Within B3LYP-D4/C-PCM with no outer waters, aqueous [Hf(C2F3O2)(OH)3(H2O)2] (distorted octahedral, singlet, ligand bound by 1 carboxyl O; ligand, in any protonation state: trifluoroacetate) is found to have a Hf–O(carboxyl) distance of 2.232 angstrom, a shortest bond distance r(Hf–OH) of 1.996 angstrom, a longest Hf–OH bond length of 2.001 angstrom, a shortest Hf–O(aqua) bond length of 2.284 angstrom and a greatest hafnium–oxygen bond length to an aqua ligand of 2.337 angstrom.